With r2SCAN on HSE06 geometries, we obtain for a vacancy–Y defect pair (V_N–Y_Al) in wurtzite AlN (charge -2, spin 1/2, about Cs symmetry, nucleus: Al with 4 N at 1.86 to 1.90 Å, 5.3 Å from the atom with the most spin, mean of 2 alike) (remark: the isotropic part lacks core polarization) a ²⁷Al isotropic hyperfine coupling constant of 38.7 MHz and a ²⁷Al anisotropic hyperfine constant b (A∥ = a + 2b) of 2.24 MHz. With DD-PBE0 on HSE06 geometries, we obtain for a La–La defect pair (La_Al–La_Al) in alpha-Al2O3 (charge +1, spin 1/2, about C1 symmetry, nucleus: Al with 6 O at 1.80 to 2.01 Å, 1.96 Å from the atom with the most spin) (remark: the isotropic part lacks core polarization) a ²⁷Al isotropic hyperfine coupling constant of -16.2 MHz and a ²⁷Al anisotropic hyperfine constant b (A∥ = a + 2b) of 0.47 MHz.